Task: estimate the DFT (r2SCAN) result for Y3Pt2Au (P4/mmm).
Answer: 11 component of the elastic stiffness tensor in Voigt notation 161 GPa, 12 component of the elastic stiffness tensor in Voigt notation 90.2 GPa, 13 component of the elastic stiffness tensor in Voigt notation 82.0 GPa, 33 component of the elastic stiffness tensor in Voigt notation 166 GPa, 44 component of the elastic stiffness tensor in Voigt notation 36.3 GPa and 66 component of the elastic stiffness tensor in Voigt notation 36.8 GPa

Q: What does DFT (r2SCAN) give for Au2Ca3In9 (#71)?
A: The bandwidth of hyperbolic dispersion is 0.00 eV and the average interband contribution to Im(ε) in the 800–2500 nm range is 50.

Q: What does r2SCAN + spin-orbit coupling give for Na2O2·8H2O (#15)?
A: The spin-orbit-induced spin splitting in the valence band is 0.00 meV, the VB spin-splitting coefficient α is 0.00 eV Å, the spin-splitting energy ΔE (CB) is 0.00 meV and the conduction-band spin-splitting coefficient α is 0.00 eV Å.

Q: What does DFT (r2SCAN) give for ScZr (#62)?
A: The interband ε2 at 3 eV is 14 and the interband ε2 at 5 eV is 6.8.

Q: What does r2SCAN+U give for FeMgO4Ti (#91)?
A: The bulk modulus B0 is 164 GPa.

Task: estimate the r2SCAN+rVV10 result for BaMgBi2 (I4/mmm) (remark: metallic, and in good metals electrons carry most of the heat).
Answer: B/G 1.36, speed of sound (longitudinal) 3.14 km/s, speed of sound (transverse waves) 1.91 km/s, average sound speed v_avg 2.11 km/s, T_Debye 194 K and minimal lattice thermal conductivity (k_min) 0.37 W/m·K

Q: What does DFT (r2SCAN) give for Ir2NiZn8 (#71)?
A: The Fermi-level density of states g(EF) in the presence of SOC is 0.30 per eV per atom and the SOC-corrected cohesive energy is 2.83 eV atom⁻¹.

Q: What does r2SCAN+rVV10 give for Br4CuIn (#112)?
A: The number of electrons in occupied 3d states per Cu atom is 9.9, the occupied Cu 3d band centre relative to the VBM is -0.56 eV, the number of electrons in occupied 5s states per In atom is 0.9, the occupied In 5s band centre relative to the VBM is -7.21 eV, the number of electrons in occupied 5p states per In atom is 1.4 and the number of electrons in occupied 4p states per Br atom is 5.4.

Q: What does DFT (r2SCAN) give for C2GeTa4 (#63)?
A: The lightness in the CIE L*a*b* color space is 79, the a* value is -1, the b* coordinate in CIELAB colour space is 5 and the C* value in CIELAB color space is 5.

Q: What does r2SCAN+rVV10 give for C6H12ClNO2 (#4)?
A: The CBM effective mass is 11.00 m₀.

Task: estimate the r2SCAN+rVV10 result for As4S15Sr9 (#160).
Answer: density of states effective mass for electrons 2.0 m₀, electron effective density of states (Nc) at 300 K 7e+19 cm⁻³, energy separation to the next conduction band 0.31 eV, mh* 3.6 m₀, valence-band density-of-states effective mass 6.5 m₀ and effective density of states in the valence band at 300 K 4.1e+20 cm⁻³

Task: estimate the DFT (r2SCAN) result for ordered Cd0.5Zn0.5O (#4).
Answer: splitting of the top two valence bands 0.04 eV